First-principles data

transition structure for the gas-phase insertion reaction between SiCl4 and SiH2 to give SiH2ClSiCl3, singlet path; ωB97X-D3(BJ); magnitude of the imaginary frequency: 133 cm-1; total Hirshfeld charge on the first reactant's atoms: 0.08 e
the transition state of the gas-phase addition MoO2(acac)2 + NH3 → MoO(acac)2(NH2)(OH), singlet path; acac: acetylacetonate; ωB97X-D3(BJ); magnitude of the imaginary frequency: 1364 cm-1; total Hirshfeld charge on the first reactant's atoms: -0.02 e
transition-state structure for vapor-phase formation of W(CH3O)F5 and SiF(OSiH3)3 from WF6 and Si(OCH3)(OSiH3)3, singlet path; second reactant: a molecular model of a methoxy group; surface modeled: silica; ωB97X-D3(BJ); magnitude of the imaginary frequency: 68 cm-1; total Hirshfeld charge on the first reactant's atoms: -0.01 e
the transition state of the gas-phase ligand exchange HfF4 + SiH2Cl2 → HfHF3 + SiHCl2F, singlet path, step 1 of 2; ωB97X-D3(BJ); magnitude of the imaginary frequency: 92 cm-1; Hf-Si distance (additional bond between the two reactants): 2.89 Å; Hf-Si Mayer bond order (additional bond between the two reactants): 0.18; Hf-Cl distance (additional bond between the two reactants): 2.73 Å; Hf-Cl Mayer bond order (additional bond between the two reactants): 0.32; total Hirshfeld charge on the first reactant's atoms: -0.09 e
transition state of the gas-phase ligand exchange Ru(C2H5)Cp(CO)2 + SiH3N(CH3)2 → Ru(N(CH3)2)Cp(CO)2 + SiH3CH2CH3, singlet path; ωB97X-D3(BJ); magnitude of the imaginary frequency: 336 cm-1; total Hirshfeld charge on the first reactant's atoms: 0.09 e
transition state of the gas-phase abstraction Ru(EtCp)2 + H → Ru(cyclo[C(CH2CH2)CHCHCHCH])(EtCp) + H2, doublet path; ωB97X-D3(BJ); magnitude of the imaginary frequency: 1403 cm-1; total Hirshfeld charge on the first reactant's atoms: 0.04 e; net spin population on the first reactant's atoms: 0.61
the transition state of the gas-phase ligand exchange Ru(CH3)Cp(CO)2 + SiH2Cl2 → RuCpCl(CO)2 + SiH2ClCH3, singlet path; ωB97X-D3(BJ); magnitude of the imaginary frequency: 153 cm-1; total Hirshfeld charge on the first reactant's atoms: 0.53 e
transition state of the gas-phase reaction Mo(MeCp)(CO)(NO) + B(OH)(OSiH3)2 → MoH(OB(OSiH3)2)(MeCp)(CO)(NO), singlet path; second reactant: a molecular model of boron's hydroxyl; surface modeled: silica; ωB97X-D3(BJ); magnitude of the imaginary frequency: 1305 cm-1; C-H distance (additional bond between the two reactants): 1.76 Å; C-H Mayer bond order (additional bond between the two reactants): 0.21; total Hirshfeld charge on the first reactant's atoms: 0.19 e